Calculated properties

CdZn2Se3 (P3m1), at 4.5 GPa / Stillinger-Weber (force field) / minimum optical phonon frequency ω_min at the Γ point (imaginary modes negative): 67.43 cm⁻¹
MnTeF (P3m1, trigonal) / rVV10 (remark: not the ground state) / minimum optical phonon frequency ω_min at the Γ point (imaginary modes negative): 104.2 cm⁻¹
Cu3TaS2Te2 (Cmm2, orthorhombic), ε_[010] = -3%, uniaxial / r2SCAN / elastic strain energy: 4.256 meV atom⁻¹ / uniaxial tensile stress (negative in compression): -1.936 GPa
Ga3Al3P4Bi2 (Pmm2) / vdW-DF-C09 / theoretical direct band gap: 0.238 eV
zirconium ruthenium zinc germanide ZrRu4Zn2Ge (P4/mmm, tetragonal) / PBEsol / electronic density of states near the Fermi level (within about 0.2 eV): 0.963 states/eV per atom / Hill-averaged shear modulus G_H: 92.60 GPa / Hill-averaged Young's modulus: 242.8 GPa / elastic tensor component C11: 348.6 GPa / elastic tensor component C12: 119.5 GPa / elastic tensor component C13: 172.9 GPa
VNbWC3 (I4mm), +1.5% uniaxial strain along [100], other dimensions held / HSE06 / theoretical band gap E_g: 0.00 eV
KC2S2 (I4/mmm) / r2SCAN+D3(BJ) / theoretical direct band gap: 2.013 eV
ordered Mg0.5Cd0.5S (P-4m2, tetragonal), -1.2% equibiaxial strain in (001) / r2SCAN / elastic strain energy: 1.183 meV atom⁻¹ / average in-plane normal stress (+ tensile, − compressive): -0.619 GPa
sodium lithium tantalum sulfide Na2LiTaS4 (P-42m, tetragonal), ε_[100] = -2%, uniaxial / PET-OMat-S+D3(BJ) (machine-learned potential) (remark: without LO-TO splitting) / highest optical phonon frequency at Γ: 469 cm⁻¹
In6As2SeS3 (C2) / PET-MAD-S 1.6 (machine-learned potential) / B_0: 56 GPa
RbPtO6I (P312, trigonal), +0.8% equibiaxial strain in (11-20) / r2SCAN / minimum optical phonon frequency ω_min at the Γ point (imaginary modes negative): 65.03 cm⁻¹ / relative permittivity ε_r (electronic contribution, averaged over directions): 3.688 / zero-frequency electronic refractive index (directional average): 1.920
RbCsMgBrCl3 (I4mm) / PBEsol / elastic tensor component C44: 4.68 GPa / highest phonon frequency at q = 0 for the cell used in the calculation: 257.7 cm⁻¹ / RbCsMgCl4–RbCsMgBr4 mixing energy (I4mm endmembers as reference): -8.800 meV atom⁻¹ / ν_VRH: 0.291 / longitudinal sound velocity v_l (polycrystalline): 3.026 km/s / polycrystalline transverse sound velocity: 1.643 km/s
barium gold arsenide Ba2AuAs (R-3m, rhombohedral) / GW (G0W0 from r2SCAN) / theoretical band gap E_g: 1.10 eV
α-quartz SiO2 (P3221) / r2SCAN / energy difference ΔE with respect to the C2221 phase: -8.61 meV atom⁻¹
InAl2As2Sb (Cm, monoclinic) / LDA / formation energy per atom: -0.27 eV/atom
potassium indium hydride K2InH5 (P4/mmm, tetragonal) / N12 / total (electronic + ionic) dielectric constant: 12.7
Hg2Ge2P3As (C2, monoclinic) / HSE06 / average electron effective mass: 0.04 m_0
vanadium cobalt telluride VCo3Te4 (P-43m, cubic) / LDA / formation energy per atom: -0.09 eV/atom
KBrF2 (P63/mmc, hexagonal) / BEEF-vdW / elastic tensor component C44: -1.64 GPa
copper zinc indium selenide CuZnInSe3 (Cm, monoclinic) / HSE06 / theoretical direct band gap: 0.962 eV
Sc-Au-Cd compound ScAu2Cd (Fm-3m, cubic) / rev-vdW-DF2 / theoretical band gap E_g: 0.00 eV
ordered ZnS0.5Se0.5 (R3m, rhombohedral) / r2SCAN / theoretical band gap E_g: 2.03 eV
In2Ga2As3Sb (Cmm2) / r2SCAN / highest phonon frequency at q = 0 for the cell used in the calculation: 232.0 cm⁻¹
MgZn2O3 (P3m1), +3% biaxial strain in the (0001) plane / r2SCAN / relative change in the (0001) interplanar spacing: -2.276 %